Calculated properties

We ran GGA-PBEsol on gadolinium copper oxide (I4/mmm) (on the lattice of Pr2CuO4) and found that its mean distance to the nearest neighbour is 2.138 Å and its mean distance from the Gd site to its 8 nearest neighbours is 2.454 Å.
We ran GGA-PBEsol on Pt8Al2Te (P4/mmm) (on the lattice of Pt8In2Te) and found that its mean distance to the nearest neighbour is 2.756 Å and its mean distance from the Al site to its 12 nearest neighbours is 2.787 Å.
We ran rev-vdW-DF2 on ordered GeS0.25Se0.25Te0.5 (Pm) (+1.12% shear strain between [100] and [010]) and found that its mean distance to the nearest neighbour is 2.625 Å, its shortest distance from Ge to its first shell of neighbours is 2.419 Å and its longest distance from Ge to its first shell of neighbours is 2.783 Å.
We ran GGA-PBE on a sheet of InSe (-2% biaxial strain in its plane) and found that its mean distance to the nearest neighbour is 2.662 Å, its height between the outermost atoms is 5.462 Å, its shortest distance from In to its first shell of neighbours is 2.662 Å and its longest distance from In to its first shell of neighbours is 2.820 Å.
We ran PBE+D3(BJ) on boron orthophosphate (I222) (+3% uniaxial strain along [100], other dimensions held) and found that its mean distance to the nearest neighbour is 1.535 Å, its shortest distance from B to its first shell of neighbours is 1.526 Å and its longest distance from B to its first shell of neighbours is 1.526 Å.
When VNbO4 (P-4m2) (on the lattice of LuNbO4) is calculated with GGA-PBEsol, the mean distance to the nearest neighbour is 1.979 Å and the mean distance from the V site to its 4 nearest neighbours is 1.995 Å.
When InAl2P3 (Pmm2) (-3.6% biaxial strain in the (010) plane, other dimensions held) is calculated with GGA-PBE, the mean distance to the nearest neighbour is 2.358 Å, the shortest distance from Al to its first shell of neighbours is 2.319 Å and the longest distance from Al to its first shell of neighbours is 2.363 Å.
When phosphorus(III) iodide (R-3) (at 2 GPa) is calculated with r2SCAN+D3(BJ) (remark: doubtful), the mean distance to the nearest neighbour is 2.508 Å, the shortest distance from I to its first shell of neighbours is 2.508 Å and the longest distance from I to its first shell of neighbours is 2.508 Å.
When ordered W0.5Mo0.5C (Pmm2) (+3.38% shear strain between [100] and [010]) is calculated with GGA-PBEsol, the mean distance to the nearest neighbour is 2.157 Å, the shortest distance from Mo to its first shell of neighbours is 2.158 Å and the longest distance from Mo to its first shell of neighbours is 2.221 Å.
When HfNb3N4 (Pmm2) (+1.5% biaxial strain in the (010) plane, other dimensions held) is calculated with GGA-PBEsol, the mean distance to the nearest neighbour is 2.214 Å, the shortest distance from N to its first shell of neighbours is 2.199 Å and the longest distance from N to its first shell of neighbours is 2.247 Å.
When MnFeCo (I4mm) (+1.12% shear strain between [100] and [001]) is calculated with GGA-PBE (remark: doubtful), the mean distance to the nearest neighbour is 2.457 Å, the shortest distance from Fe to its first shell of neighbours is 2.464 Å and the longest distance from Fe to its first shell of neighbours is 2.519 Å.
When WMoS4 (Pm) (+2.25% biaxial strain in the (001) plane, other dimensions held) is calculated with PBE+D3(BJ), the mean distance to the nearest neighbour is 2.417 Å, the shortest distance from Mo to its first shell of neighbours is 2.419 Å and the longest distance from Mo to its first shell of neighbours is 2.426 Å.
When ZnIn (Pmma) (on the lattice of MgZn) is calculated with GGA-PBE, the mean distance to the nearest neighbour is 2.838 Å and the mean distance from the In site to its 12 nearest neighbours is 2.958 Å.
We ran GGA-PBE on ordered Mg0.6Zn0.4O (R-3m) (-4.5% biaxial strain in the (0001) plane, other dimensions held) and found that its mean distance to the nearest neighbour is 2.071 Å, its shortest distance from O to its first shell of neighbours is 2.051 Å and its longest distance from O to its first shell of neighbours is 2.109 Å.
We ran GGA-PBE on PdFe3 (C2/m) (on the lattice of MnFe3) and found that its mean distance to the nearest neighbour is 2.368 Å and its mean distance from the Pd site to its 12 nearest neighbours is 2.546 Å.
When MgZn2O3 (Cm) (+2% uniaxial strain along [010], other dimensions held) is calculated with GGA-PBE, the mean distance to the nearest neighbour is 2.008 Å, the shortest distance from Zn to its first shell of neighbours is 2.010 Å and the longest distance from Zn to its first shell of neighbours is 2.034 Å.